Relaxed structures from a DFT study of an O vacancy near the interface of amorphous Al2O3 on ZnO(11-20)

They can include metastable forms and reference structures, such as a clean host or a free molecule. Learned potentials proposed many of the starting structures, and made any amorphous part.

A periodic cell (Al100O277Zn128, charge +2), relaxed in HSE06:
505
Lattice="11.2082 10.4233 0 -11.2082 10.4233 0 0 0 24.4161" pbc="T T T"
O -3.747 10.589 0.247
Zn -3.613 6.828 0.436
Zn 7.513 13.198 0.371
O -7.275 7.16 0.514
O 4.053 7.278 0.542
Zn -1.727 10.472 0.498
Zn -3.404 13.245 0.507
O -1.578 7.172 0.609
O 7.619 10.121 0.568
Zn 9.585 10.443 0.606
O -1.408 12.418 0.583
Zn 3.865 15.587 0.647
O -1.49 1.98 0.703
Zn 4.096 5.32 0.73
O -3.537 15.206 0.689
O -1.66 17.806 0.742
Zn 1.963 18.324 0.7
O -3.481 4.777 0.85
Zn 2.101 7.904 0.839
Zn 7.687 8.014 0.814
O -9.161 9.816 0.782
O 2.03 9.809 0.801
Zn -7.418 10.523 0.843
O -7.271 12.524 0.801
O 3.829 12.513 0.825
Zn 1.928 13.071 0.813
O 1.925 15.094 0.762
Zn -1.574 5.134 0.885
Zn 3.766 10.509 0.914
Zn -1.749 15.794 0.893
O 2.178 4.796 1.023
Zn 2.076 2.794 1.231
O -4.466 7.147 2.242
Zn -6.289 7.832 2.216
O -0.887 9.835 2.189
Zn -4.431 10.583 2.152
O -4.35 12.575 2.159
O 6.777 12.591 2.21
Zn -0.785 7.871 2.333
Zn 4.913 7.913 2.32
O -6.27 9.835 2.252
O 4.919 9.889 2.337
O 10.421 9.866 2.306
Zn 1.02 10.419 2.313
Zn 6.777 10.615 2.294
Zn -0.743 13.069 2.317
O 4.783 15.066 2.297
Zn -4.41 15.732 2.3
Zn -0.77 2.61 2.42
O 4.915 4.695 2.36
Zn -4.529 5.151 2.44
O 6.764 7.305 2.359
Zn -10.099 10.404 2.35
O 1.107 12.41 2.403
Zn 4.892 13.099 2.405
Zn -6.198 13.155 2.369
O -0.738 15.061 2.386
O 1.152 17.684 2.408
Zn -0.696 18.327 2.402
O -0.675 4.59 2.513
O 1.104 7.303 2.455
Zn 1.107 15.732 2.461
O 1.098 1.97 2.556
Zn 1.117 5.366 2.604
Zn -3.579 7.845 3.847
O -3.584 9.842 3.775
O -7.235 7.243 3.863
O -1.702 7.217 3.932
O 3.938 7.254 3.9
O 7.654 9.868 3.896
Zn -7.233 10.434 3.908
Zn -1.705 10.441 3.898
O -7.211 12.432 3.903
O -1.662 12.423 3.922
Zn 7.665 13.049 3.932
Zn -3.512 13.091 3.89
O -3.534 15.063 3.947
O -1.689 1.99 4.012
O -3.549 4.592 4.023
Zn 3.958 5.271 3.989
Zn 7.678 7.885 4.002
O -9.113 9.842 3.984
O 2.03 9.865 3.959
Zn 3.912 10.45 3.969
Zn 9.538 10.44 3.982
O 3.941 12.429 3.965
Zn 2.065 13.035 4.008
O 2.066 15.02 3.999
Zn -1.674 15.674 4.023
Zn 3.915 15.689 3.962
O -1.666 17.657 3.973
Zn 2.107 18.294 4.011
Zn 2.126 2.614 4.138
O 2.115 4.592 4.089
Zn -1.701 5.237 4.065
Zn 2.069 7.902 4.054
O -4.459 7.219 5.524
Zn -6.332 7.823 5.537
O -6.325 9.802 5.524
O -0.776 9.798 5.52
Zn -4.45 10.412 5.48
O -4.438 12.399 5.493
O 6.729 12.401 5.544
Zn -0.729 2.601 5.625
O -0.728 4.581 5.642
O 4.881 4.589 5.584
Zn -4.489 5.241 5.609
O 1.118 7.194 5.623
O 6.736 7.206 5.587
Zn -0.76 7.815 5.571
Zn 4.865 7.82 5.575
O 4.86 9.793 5.55
O 10.476 9.789 5.586
Zn -10.069 10.412 5.612
Zn 1.094 10.434 5.593
Zn 6.73 10.423 5.561
O 1.126 12.409 5.612
Zn -6.302 13.03 5.569
Zn -0.743 13.02 5.572
Zn 4.872 13.047 5.592
O -0.733 15.002 5.603
O 4.853 15.029 5.562
Zn -4.463 15.647 5.572
Zn 1.132 15.631 5.631
O 1.155 17.613 5.603
Zn -0.718 18.234 5.612
O 1.138 1.967 5.676
Zn 1.131 5.214 5.69
O -3.543 9.769 7.109
Zn -3.523 12.983 7.15
O -1.664 1.934 7.222
O -3.54 4.553 7.179
Zn 3.936 5.183 7.212
O -7.256 7.176 7.16
O -1.675 7.159 7.19
O 3.926 7.163 7.176
Zn -3.543 7.793 7.181
Zn 7.676 7.785 7.228
O -9.132 9.765 7.214
O 2.041 9.773 7.189
O 7.676 9.76 7.152
Zn -7.262 10.392 7.158
Zn -1.673 10.377 7.201
Zn 3.912 10.403 7.166
Zn 9.544 10.377 7.24
O -7.246 12.377 7.165
O -1.655 12.359 7.188
O 3.932 12.383 7.181
Zn 2.064 13.006 7.242
Zn 7.681 12.994 7.17
O -3.532 14.965 7.161
O 2.062 14.986 7.235
Zn -1.665 15.587 7.245
Zn 3.922 15.619 7.201
O -1.663 17.571 7.207
Zn 2.076 18.21 7.248
Zn 2.093 2.574 7.29
O 2.075 4.552 7.274
Zn -1.672 5.175 7.267
Zn 2.055 7.793 7.257
O 4.866 9.742 8.748
Zn -0.715 2.52 8.841
O 4.866 4.53 8.821
Zn -4.484 5.165 8.783
O -4.46 7.146 8.827
O 6.739 7.13 8.847
Zn -6.333 7.773 8.802
Zn -0.738 7.752 8.817
Zn 4.869 7.769 8.806
O -6.329 9.748 8.765
O -0.757 9.731 8.83
Zn -4.45 10.346 8.771
Zn -10.081 10.366 8.839
Zn 1.102 10.379 8.819
Zn 6.742 10.352 8.791
O -4.434 12.33 8.775
O 6.755 12.335 8.783
Zn -0.728 12.942 8.826
Zn -6.297 12.972 8.792
Zn 4.896 12.987 8.79
O -0.739 14.923 8.85
O 4.855 14.97 8.811
Zn -4.474 15.573 8.773
Zn -0.722 18.171 8.83
O 1.164 1.925 8.894
O -0.736 4.502 8.862
Zn 1.125 5.139 8.9
O 1.132 7.124 8.873
O 1.154 12.36 8.866
Zn 1.123 15.56 8.873
O 1.151 17.547 8.868
O -0.735 20.147 8.858
O -3.539 4.484 10.34
Zn 3.881 10.374 10.327
O -3.535 14.896 10.339
O -1.623 1.819 10.449
Zn 3.918 5.126 10.435
O -7.243 7.116 10.425
O -1.65 7.068 10.421
O 3.945 7.105 10.415
O -9.148 9.699 10.418
O -3.51 9.674 10.356
O 2.03 9.707 10.395
O 7.695 9.67 10.357
Zn -7.293 10.358 10.369
O -7.213 12.344 10.403
O 3.977 12.357 10.395
Zn -3.479 12.917 10.384
Zn 7.728 12.924 10.377
Zn 3.913 15.556 10.433
O -1.647 17.485 10.423
Zn 2.126 2.529 10.512
O 2.049 4.52 10.517
Zn -1.667 5.073 10.509
Zn -3.515 7.708 10.462
Zn 2.081 7.743 10.478
Zn 7.694 7.704 10.47
Zn -1.633 10.25 10.545
O -1.618 12.245 10.45
Zn 2.107 12.962 10.496
O 2.043 14.956 10.496
Zn -1.665 15.491 10.505
Zn 2.092 18.158 10.481
Zn 9.569 10.245 10.556
O -6.283 9.72 11.94
O 4.891 9.711 11.868
Zn -0.586 2.358 12.02
Zn -4.41 5.075 12.012
O -4.418 12.24 12.049
O 6.783 12.235 12.026
Zn -0.592 12.785 12.034
Zn -4.407 15.477 12.012
O -0.692 4.335 12.095
Zn -0.761 7.601 12.093
Zn -6.344 7.726 12.078
Zn 4.854 7.72 12.059
Zn -4.391 10.21 12.053
Zn 1.183 10.229 12.139
Zn 6.785 10.197 12.05
O 1.289 12.202 12.148
Zn -6.326 12.891 12.083
Zn 4.877 12.898 12.07
O -0.695 14.762 12.098
O -6.316 14.914 12.086
O 4.893 14.926 12.083
Zn -0.76 18.015 12.095
O 1.296 1.771 12.159
Zn 1.147 5.078 12.236
O 6.709 7.038 12.221
O -4.484 7.059 12.239
O 1.201 7.136 12.246
O -0.703 9.587 12.218
Zn -10.007 10.217 12.151
Zn 1.142 15.505 12.223
O -0.687 20.002 12.221
O 1.209 17.567 12.253
O -3.212 4.108 13.136
O 8.063 9.213 13.149
O -2.004 6.494 13.214
O -3.155 9.248 13.202
O -8.552 9.395 13.239
O 2.636 9.384 13.204
O -3.207 14.527 13.151
O -2.007 16.91 13.207
O 2.453 4.152 13.407
O 3.731 6.756 13.403
Al 4.122 10.298 13.441
O -1.923 11.936 13.443
O 9.292 11.943 13.408
O -7.491 12.009 13.395
O 3.705 12.008 13.372
Al -3.466 12.848 13.444
Al 7.742 12.848 13.412
O 2.448 14.585 13.377
O 3.735 17.189 13.418
Al -7.06 10.303 13.513
Al 3.994 5.002 13.577
Al -3.37 7.547 13.592
Al 7.822 7.524 13.568
Al 2.268 7.735 13.591
Al 3.981 15.43 13.57
Al 2.271 18.168 13.604
Al -1.567 4.806 13.651
Al 2.158 12.821 13.748
Al -1.563 15.229 13.665
Al 2.163 2.381 13.75
Al -1.633 9.929 13.911
Al 9.564 9.905 13.886
O 0.562 2.842 14.384
O 0.183 5.523 14.374
O 5.516 9.92 14.354
O 0.543 13.291 14.357
O 0.174 15.956 14.384
O -5.712 9.963 14.506
O -0.141 10.673 14.643
O -0.169 0.229 14.655
Al -0.842 1.931 14.838
O -1.284 8.323 14.847
O -4.44 12.4 14.835
O 6.725 12.4 14.775
O 4.851 14.617 14.848
Al -0.835 12.366 14.859
O -6.313 14.627 14.851
O -1.314 18.734 14.866
O -1.706 3.688 15.076
O 1.338 8.098 15.103
O -1.703 14.123 15.109
O 1.329 18.539 15.112
Al -0.089 7.049 15.168
Al -0.09 17.483 15.18
Al 1.253 4.323 15.313
O -3.715 7.322 15.346
O 7.459 7.274 15.313
Al 6.731 10.653 15.288
Al 1.228 14.753 15.326
O 8.484 10.369 15.441
Al -4.44 10.669 15.4
O -2.682 10.341 15.546
O 2.695 5.538 15.717
Al 0.956 9.832 15.733
O 2.671 15.967 15.723
O 2.498 2.981 15.806
Al -10.265 9.845 15.754
O -8.849 10.792 15.792
O 2.394 10.753 15.757
O 2.472 13.389 15.768
Al 6.088 13.636 15.893
Al -5.072 13.623 15.961
Al 3.76 4.157 16.238
O -4.393 4.844 16.201
O -6.261 7.713 16.333
O 4.918 7.687 16.318
Al -2.262 7.82 16.277
Al 3.716 14.576 16.255
O -4.375 15.252 16.252
Al -2.302 18.151 16.265
Al -4.948 6.515 16.422
Al 6.236 6.487 16.419
O -1.132 1.795 16.594
O -1.098 12.235 16.614
O -0.946 6.654 16.664
O -0.948 17.057 16.664
Al -1.267 3.553 16.774
Al -1.268 13.985 16.815
O 0.326 4.351 16.897
Al -8.079 11.947 16.883
Al 3.125 11.917 16.855
O 4.602 13.113 16.939
O 0.337 14.767 16.934
Al 3.381 6.737 16.971
O 6.241 10.423 16.954
Al 9.396 10.547 16.963
O -6.578 13.146 16.981
Al 3.386 17.181 16.967
O -4.883 10.496 17.093
Al -1.766 10.61 17.084
O -0.152 9.729 17.252
O 7.204 13.136 17.292
O -0.185 20.17 17.273
O -3.925 13.158 17.356
O 4.518 15.823 17.43
O 4.518 5.384 17.451
O 8.629 8.759 17.635
Al -6.211 9.13 17.601
Al 4.964 9.097 17.577
O 1.669 6.819 17.726
O -2.521 8.75 17.73
O 1.659 17.271 17.725
Al -3.856 4.546 17.853
O -7.277 10.52 17.856
O 3.926 10.495 17.865
Al -3.808 14.99 17.906
Al 0.14 5.919 17.974
O -4.047 6.513 18.005
Al 0.132 16.364 17.995
O -4.049 16.963 17.988
O -2.103 4.374 18.133
Al 6.882 11.622 18.073
Al -4.176 11.677 18.233
O -2.039 14.899 18.157
O -7.418 7.943 18.368
O 3.795 7.905 18.387
O 2.116 12.005 18.431
O 8.553 11.108 18.45
O -9.058 12.066 18.492
O -2.524 11.152 18.628
O 2.692 14.596 18.721
Al 7.546 8.039 18.844
O 2.722 4.216 18.889
Al -3.632 7.997 18.882
Al -0.17 9.081 18.928
Al 4.415 14.89 18.946
Al 4.476 4.462 18.98
Al 1.297 13.479 19.022
Al -0.184 19.546 18.963
Al 1.294 3.106 19.11
Al 2.284 7.666 19.138
O -5.07 9.017 19.117
O 6.105 9.054 19.085
O 6.166 14.535 19.139
Al 2.279 18.143 19.119
O -0.552 7.35 19.198
Al -8.386 10.573 19.193
Al 2.805 10.551 19.187
O -4.986 14.558 19.2
O -0.61 17.823 19.19
O -0.395 2.434 19.267
O -9.65 9.311 19.319
O 1.579 9.262 19.339
O -0.384 12.898 19.265
O 0.279 4.798 19.409
O 0.37 15.269 19.466
Al -1.298 3.957 19.706
Al 9.562 11.743 19.708
Al -1.264 14.429 19.74
O 6.214 11.812 19.78
O -4.901 11.85 19.942
Al -1.528 11.787 20.041
O -2.635 2.69 20.303
O -0.822 10.069 20.291
O 10.325 10.233 20.329
O -2.598 13.24 20.269
Al 6.837 13.413 20.336
Al -5.468 10.181 20.391
Al 5.696 10.189 20.384
O 2.11 6.656 20.487
O -3.076 7.602 20.537
O 8.102 7.715 20.492
Al -4.273 13.563 20.493
O 2.118 17.148 20.473
O -7.251 10.175 20.581
O 3.912 10.272 20.628
Al 2.168 15.302 20.557
Al 2.366 4.833 20.682
O 4.202 4.751 20.732
Al -1.405 6.855 20.675
O 4.045 15.179 20.663
Al -1.468 17.362 20.715
O 1.74 13.507 20.796
O 1.695 3.12 20.896
O -1.865 5.141 20.911
O -1.776 15.623 20.963
O 6.609 14.599 21.646
O -4.39 14.863 21.741
O -4.574 9.505 21.786
O 6.65 9.684 21.79
O -0.219 18.049 21.788
O -0.246 7.378 21.911
O -9.698 10.545 21.906
Al -4.204 7.591 22.043
Al -0.27 10.319 21.988
Al 10.971 10.331 22.049
O 1.462 10.69 22.008
O -0.906 11.961 21.961
Al 5.087 15.449 22.008
Al 5.248 5.146 22.061
O -5.878 6.783 22.113
O 5.474 6.892 22.145
Al 7.13 7.801 22.102
Al 1.54 17.522 22.136
Al 1.593 1.955 22.192
Al -2.999 4.736 22.242
Al 1.666 7.065 22.177
Al -7.989 10.093 22.248
Al 1.746 12.488 22.168
Al 3.184 10.149 22.313
O 1.813 15.723 22.316
O 2.079 5.337 22.417
O -0.266 1.691 22.477
O 2.948 8.306 22.542
O -7.762 11.923 22.48
Al -2.695 15.279 22.518
O -8.316 8.262 22.596
O 3.404 12.043 22.635
O -3.14 6.382 22.832
O -2.625 17.208 22.768
O -2.634 3.293 23.108
O -2.744 13.571 23.073
Al -6.694 7.858 23.394
Al 4.622 7.985 23.397
O -0.874 9.443 23.413
O 10.184 9.475 23.381
Al -1.038 13.142 23.381
O 4.583 4.297 23.487
O -6.592 9.779 23.51
Al -4.782 9.803 23.54
O 4.561 9.846 23.547
O 0.886 13.264 23.517
O 4.601 14.604 23.489
Al -0.967 18.07 23.486
Al -1.071 2.779 23.606
Al -0.61 7.697 23.642
Al 6.407 10.211 23.571
Al -7.497 13.206 23.598
O -0.867 15.078 23.616
O 1.889 3.023 23.659
O 6.163 12.026 23.663
Al 4.597 12.826 23.658
Al 0.893 15.364 23.736
O -4.775 8.08 23.835
O 6.468 8.299 23.771
Al 1.301 4.863 23.884
O 0.726 17.325 23.902
O -0.366 4.364 23.955
O 0.985 6.924 23.967
